{"compound": "triclinic K2PuCl6", "space_group": "P-1", "method": "r2SCAN+rVV10 shifted to the HSE06 gap", "refractive index n_a at 589 nm": 1.74, "refractive index at 589 nm nearly normal to the ac plane": 1.74, "n(589 nm) at 29° from c": 1.79}
{"compound": "hexagonal C9H14AgN5S3", "space_group": "P63/m", "method": "r2SCAN+rVV10 shifted to the HSE06 gap", "ordinary index n_o at 589 nm (E ⊥ c)": 2.01, "refractive index at 589 nm for light polarized along c": 1.77}
{"compound": "Ba2CeUO6", "space_group": "I4/m", "method": "r2SCAN+U shifted to the HSE06 gap", "ordinary index n_o at 589 nm (E ⊥ c)": 1.99, "refractive index at 589 nm for light polarized along c": 2.02}
{"compound": "rhombohedral Cu2Cd3P10", "space_group": "R3m", "method": "r2SCAN shifted to the HSE06 gap", "ordinary index n_o at 589 nm (E ⊥ c)": 4.07, "refractive index at 589 nm for light polarized along c": 4.10}
{"compound": "monoclinic Zr6Nb2O17", "space_group": "C2", "method": "r2SCAN shifted to the HSE06 gap", "refractive index (589 nm, nearly ⊥ bc plane)": 2.29, "refractive index n along [010] at λ = 589 nm": 2.30, "n(589 nm) at 4° from c": 2.37}
{"compound": "monoclinic C17H17N3O2S", "space_group": "P21", "method": "r2SCAN+rVV10 shifted to the HSE06 gap", "refractive index n along [010] at λ = 589 nm": 1.70, "n(589 nm) nearly ⊥ ab": 1.79, "refractive index n at 7° from [100] (λ = 589 nm)": 1.83}
{"compound": "monoclinic Li2NiP2O7", "space_group": "P21", "method": "r2SCAN+U shifted to the HSE06 gap", "n(589 nm) nearly ⊥ ab": 1.61, "refractive index n along [010] at λ = 589 nm": 1.62, "refractive index n at 10° from [100] (λ = 589 nm)": 1.62}
{"compound": "rhombohedral Ag3Sc3HfTe8", "space_group": "R-3m", "method": "r2SCAN shifted to the HSE06 gap + SOC", "ordinary index n_o at 589 nm (E ⊥ c)": 4.18, "refractive index at 589 nm for light polarized along c": 3.74}
{"compound": "CsTiBr4", "space_group": "C2/c", "method": "r2SCAN+U+rVV10 shifted to the HSE06 gap", "refractive index n along [010] at λ = 589 nm": 1.80, "refractive index at 589 nm for light polarized along c": 1.87, "index of refraction for 589 nm light polarized perpendicular to the bc-plane": 1.99}
{"compound": "chalcopyrite AgInSe2", "space_group": "I-42d", "method": "r2SCAN+rVV10 shifted to the HSE06 gap", "ordinary index n_o at 589 nm (E ⊥ c)": 2.93, "refractive index at 589 nm for light polarized along c": 2.82, "experimental value": "refractive index 2.6251 (at 10000 nm, in the basal plane), refractive index 2.6274 (at 10000 nm, along c)"}
{"compound": "triclinic C10H11N3O2", "space_group": "P-1", "method": "r2SCAN+rVV10 shifted to the HSE06 gap", "refractive index n at 33° from [100] (λ = 589 nm)": 1.53, "refractive index for 589 nm light polarised at an angle of 6° to the b-axis": 2.07, "n(589 nm) at 31° from c": 2.21}
{"compound": "triclinic C18H14O", "space_group": "P-1", "method": "r2SCAN+rVV10 shifted to the HSE06 gap", "refractive index for 589 nm light polarised at an angle of 45° to the b-axis": 1.73, "refractive index n at 49° from [100] (λ = 589 nm)": 2.12, "n(589 nm) at 38° from c": 2.39}